Within PET-MAD corrected by r²SCAN, by classical dynamics, K2Cu2GeS4 (P2/c) (remark: an upper limit) is found to have a log₁₀ of the 600 K Cu self-diffusivity D* (defect-free lattice, may be an upper limit) of -8.22 log₁₀ of cm²/s and a log₁₀ Cu-ion conductivity (or upper bound) of the defect-free crystal at 600 K from MD with a DFT-corrected potential of -3.28 S/cm.
Cu8Sn2S9 (P1) (element: Cu, temperature: 600, vacancies: 0) was studied in PET-MAD corrected by r²SCAN, by classical dynamics, where its log₁₀ of the 600 K Cu self-diffusivity D* (defect-free lattice, may be an upper limit) equals -5.92 log₁₀ of cm²/s and its Ea for Cu diffusion (perfect lattice, DFT-corrected MLIP-MD) equals 0.21 eV.